Simulation summary

Formula	Symmetry	System	Method	Remark	Result	measured
Hg27OS26	F-43m	(311) surface	r2SCAN	-	surface energy 0.37 J/m2	-
Ni2 Sc3	P4/mbm	-	r2SCAN	-	shear modulus 16 GPa; Young's modulus 45 GPa	-
D019 YAl3	P63/mmc	-	r2SCAN	-	F adsorption energy (r2SCAN) -2.06 eV	-
Co2 Li1 Ni5	Fmm2	-	r2SCAN	-	heat of formation 0.02 eV/atom	-
Zn2SiO4 phase IV	-	-	r2SCAN	-	theoretical density 4.59 g/cc; ΔE vs. competing phases 45 meV/atom; cohesive energy per atom 4.93 eV/atom	Zn2SiO4 (willemite, R-3): density = 4 g/cm³
As1 Eu1 Rb1 Se3	P2_1/c	(100) slab	r2SCAN+rVV10	-	surface energy 0.29 J/m2	-
Mn2 O6 W1 Zn1	R3	-	r2SCAN	-	mean atomic volume 11.1 Å^3/atom	-
Ag1 Pd14 Sb1	P4/mmm	species: O2	r2SCAN	-	energy liberated on incorporation of O2 2.57 eV per molecule; relative mass taken up as O2 in the first step 1.9 %	-
S3 Sc4 Si1	I4/mmm	-	revTPSS	-	magnetic moment per atom 0.00 μB per atom	-
La2I2Cl	R-3m	(0001) surface	r2SCAN+rVV10	-	work function φ 3.71 eV	-
Ge1 Pd4 Sb1	Pnma	(111) slab	r2SCAN	-	work function φ 4.58 eV	-
hexagonal La2O3	P-3m1	neutral vacant La site (Va(La))	r2SCAN	-	change in net magnetic moment per vacancy 1 Bohr magnetons	-
Au4 Ba3 Sb4	Immm	(110) slab	r2SCAN+rVV10	-	work function φ 3.37 eV	-
Al4 As4 Cd1 S1	Pmn2_1	carriers: holes	HSE06 with spin-orbit coupling where it matters, at 300 K	-	density of states effective mass of holes calculated with the HSE06 hybrid functional 0.65 m₀	-
Ca3MoO6	P21/c	-	the study of doping limits (r2SCAN, against HSE06's band edges)	-	p-type doping limit relative to the valence band maximum 1.93 eV; n-type doping limit below the conduction band minimum -0.25 eV	-
Ge2 Mg5 Sr1	Immm	(130) slab	LDA	-	surface energy 0.81 J/m2	-
Ce4 Rh4 Si3	C2/c	-	r2SCAN	-	mean atomic volume 19.8 Å^3/atom	-
La3Si2O	C2/c	(010) surface	r2SCAN+rVV10	-	surface energy 0.89 J/m2	-
VFe14Ge	Pm-3m	-	r2SCAN	-	mean atomic volume 11.9 Å^3/atom	-
Zr5O2	C2/c	-	r2SCAN+rVV10	-	magnetic moment per atom 0.00 μB per atom	-
As7 Bi1 Ga8	F-43m	-	HSE06	-	heat of formation -0.37 eV/atom	-
Fe5 Pd7	P4/mmm	-	PBEsol	-	mean atomic volume 13.5 Å^3/atom	-
As1 Ce1 Pd1	P6_3/mmc	-	r2SCAN	-	heat of formation -1.33 eV/atom	-
hexagonal Laves phase ZrOs2	-	(0001) slab	r2SCAN	-	surface energy 2.91 J/m2	-
GdPdBi	F-43m	-	r2SCAN	-	mean atomic volume 25.4 Å^3/atom	-
Ca2 O8 Sn3	R-3m	(0001) slab	r2SCAN+rVV10	-	surface energy 1.00 J/m2	-
B2 Mo3	P4/mbm	(211) slab	r2SCAN	-	surface energy 2.85 J/m2	-
Al1 Ca7 Mg24 O32	Fmmm	-	r2SCAN0	-	mean atomic volume 10.2 Å^3/atom	-
Br1 Pr3 S8 Si2	C2/c	-	r2SCAN+rVV10	4f levels left out	calculated band-gap energy 3.07 eV	-
Cr1 P1 Ru1	Pnma	-	HSE06	-	calculated band-gap energy 0.31 eV	-
double perovskite Ba2YSbO6	-	-	HSE06 with spin-orbit coupling where it matters, over all directions	-	electron effective mass m* 0.41 m₀	-
CaB4	P4/mbm	-	r2SCAN+rVV10	-	shear modulus 123 GPa; Young's modulus 290 GPa	-